Experimentally, bulk ZrO2 (tetragonal, P42/nmc) has a band gap of 5.8 eV. According to HSE06, tetragonal zirconia(101) surface (11.8 Å thin film) has a calculated electronic band gap of 5.3 eV.